With DFT-PBEsol, we obtain for TaNbP2 (space group P4/mmm) a formation energy of -0.59 eV/atom.